DFT results

When Ge1 Si3 Sn2 (space group Cm) is calculated with revPBE, the formation energy per atom is 0.12 eV per atom.